Compound; Symmetry; System; Functional; Remark; Result
Pt2Mo-type VNi2; -; +1.2% (001) biaxial strain; PET-OMAD-S (machine-learned potential); -; "strain energy 4.005 meV atom⁻¹; half-trace of the in-plane stress tensor (compression negative) 4.776 GPa"
rhombohedral Al6C3N2; R-3m; uniaxial strain ∥ [1-100]: -1%; MACE-MPA-0 (machine-learned potential); -; "strain energy 0.977 meV atom⁻¹; σ (uniaxial, tension positive) -2.714 GPa"
W5Mo; C2/m; +1.2% biaxial strain in the (100) plane; EAM (force field); -; "strain energy 7.738 meV atom⁻¹; half-trace of the in-plane stress tensor (compression negative) 6.431 GPa"
Nb5Cr; Cmmm; -2% biaxial strain in the (001) plane; SevenNet-l3i5 (machine-learned potential); -; "strain energy 7.006 meV atom⁻¹; half-trace of the in-plane stress tensor (compression negative) -3.148 GPa"
ilmenite magnesium titanate; -; uniaxial strain ∥ [0001]: -3%; r2SCAN; -; "strain energy 7.629 meV atom⁻¹; σ (uniaxial, tension positive) -7.618 GPa"
rutile tin dioxide; -; -1.5% (100) biaxial strain; MACE-MPA-0 (machine-learned potential); -; "strain energy 4.482 meV atom⁻¹; half-trace of the in-plane stress tensor (compression negative) -3.827 GPa"
orthorhombic PbCd4Se5; Imm2; uniaxial strain ∥ [001]: -3%; PBEsol; -; "strain energy 1.385 meV atom⁻¹; σ (uniaxial, tension positive) -0.428 GPa"
tetragonal MgCd2Zn2O5; I-4m2; +1.6% (001) biaxial strain; SCAN+rVV10; -; "strain energy 1.640 meV atom⁻¹; half-trace of the in-plane stress tensor (compression negative) 1.155 GPa"
ZrTi2N3; I4/mmm; -0.75% uniaxial strain along [110]; PET-OMAD-S (machine-learned potential); -; "strain energy 0.932 meV atom⁻¹; σ (uniaxial, tension positive) -3.998 GPa"
ZnHgSSe; P3m1; -1.5% biaxial strain in the (10-10) plane; rVV10+U; -; "strain energy 3.038 meV atom⁻¹; half-trace of the in-plane stress tensor (compression negative) -1.253 GPa"
UAl2; Fd-3m; +1% uniaxial strain along [001]; CHGNet 0.3.0 (machine-learned potential); -; "strain energy 0.167 meV atom⁻¹; σ (uniaxial, tension positive) 0.254 GPa"
tetragonal Ba2Ga3Al4Ge; P-4m2; +4.5% (001) biaxial strain; HSE06; doubtful; strain energy 29.12 meV atom⁻¹